Simulation summary

At the r2SCAN level, a 2D slab of ScSb₃Se₄Te₂ (remark: doubtful) shows a VBM depth below vacuum of 5.85 eV. Experiment gives ZnS (phase not stated) an ionisation energy of 7.5 eV. At the r2SCAN level, the (112̄0) face of 15R-zinc sulfide [R3m, rhombohedral] (3.8 Å thick film) shows a VBM depth below vacuum of 6.40 eV. According to HSE06, the (112̄0) face of BaSrBiAt [R3m, rhombohedral] (5.0 Å thick film) has a VBM depth below vacuum of 3.86 eV. According to BEEF-vdW, the (010) face of Sc₂In₂GaN₅ [Immm, orthorhombic] (4.6 Å thick film) has a VBM depth below vacuum of 4.44 eV.